First-principles data

Compound  Symmetry  System  Functional  Remark  Result
CaIrO3  Cmcm  Cl substituting for O (4-fold site), 1 in 18  r²SCAN  -  N(E) within ~0.4 eV of E_F 0.512 states/eV per atom
Ru2GaB  #15  Pt(Ru) center, 1 in 12  HSE  -  N(E) within ~0.4 eV of E_F 0.298 states/eV per atom
CaMgAu2  #166  (11-20) surface plane, 7.0 Å film  HSEsol  -  theoretical band gap 0.00 eV
LiFeSi2O6 pyroxene  #15  (110) surface plane, 12.6 Å film  GGA-PBEsol  not the ground state  largest atomic spin magnetic moment 3.822 μ_B